First-principles data

Task: estimate the DFT (PBE) result for Pt substituting for Rh in B2 AlRh in Pm-3m (25% Pt).
Answer: density of states N(E) averaged over approximately E$_{F}$ ± 0.4 eV 0.453 states/eV per atom

Task: estimate the PBE+D3(BJ) result for a two-dimensional crystal of NiTiCl$_{6}$ in R3 (2 layers).
Answer: mean nearest-neighbour distance 2.354 Å, separation of the outermost nuclei along the surface normal 8.505 Å and average interlayer distance d 5.787 Å

Task: estimate the SevenNet-l3i5 (machine-learned potential) result for the (110) face of rock-salt magnesium oxide (10.4 Å film).
Answer: γ$_{surf}$ 2.08 J/m²
As measured, MgO (Fm-3m) has a mean surface energy of 1 J/m² (298 K, in vacuum or inert gas).

Task: estimate the DFT (PBEsol) result for the (110) surface of ScZrGa2 in Pmmm (4.8 Å film).
Answer: density of states N(E) averaged over approximately E$_{F}$ ± 0.2 eV 1.005 states/eV per atom

Task: estimate the DFT (r2SCAN) result for a neutral O monovacancy in γ-magnesium orthogermanate (28-atom cell).
Answer: max. displacement of host atoms 0.162 Å

Q: What does SCAN give for the (11-20) surface of Ga2AlPAs2 in P3m1 (8.0 Å film)?
A: The IP is 5.48 eV.

Q: What does r²SCAN+rVV10 give for a (11-20) film of ZrB2 (about 9 Å thick)?
A: The workfunction is 4.01 eV.

Q: What does HSE06@PBE give for the (110) face of CsKS in F-43m (5.5 Å film)?
A: The computed lowest direct band-gap energy E$_{dir}$ is 2.601 eV.

Q: What does PBE+D3(BJ) give for the (010) face of InAl$_{2}$P$_{3}$ in Imm2 (17.8 Å film)?
A: The electron affinity (EA) is 4.55 eV.

Task: estimate the DFT (PBEsol) result for a neutral Ag vacancy in AgCuIn4 in I422 (24-atom cell).
Answer: mean outward displacement of first-shell atoms from the defect site -0.102 Å and max. displacement of host atoms 0.124 Å

Task: estimate the DFT (PBEsol) result for ordered Cs$_{0.75}$Rb$_{0.25}$H in Pm-3m.
Answer: bulk modulus 11 GPa

Task: estimate the DFT (PBE) result for a neutral Nb monovacancy in TaNbO$_{5}$ in C2/m (28-atom cell, from the pure elements).
Answer: defect formation enthalpy ΔH$_{f}$ 12.53 eV